| compound | symmetry | method | DOS near E_F (about ±0.2 eV) [states/eV per atom] | mean Fermi speed [10⁵ m/s] |
|---|---|---|---|---|
| gamma-TiH | P4₂/mmc | TPSS | 0.557 | 2.596 |